Computed values

| crystal | system | method | remark | closest O···Mo contact, O of the molecule to Mo of the surface [Å] | shortest Mo–Mo distance between the molecule and the surface [Å] | elevation of the precursor's Mo above the highest non-hydrogen atom of the undisturbed layer [Å] | net QTAIM (Bader) charge of the adsorbed species [e] |
|---|---|---|---|---|---|---|---|
| clean (110) surface of molybdenum | MoO2Br2 adsorbed on a full inhibitor layer of (dimethylamino)trimethylsilane (bound by SiMe3(NMe2) → SiC5H14N* + ½ H2; 2.0 per nm²), supercell area of 1.54 nm² | r2SCAN+rVV10 | the inhibitors move aside, over an unknown barrier | 2.02 | 2.36 | -2.8 | -2.35 |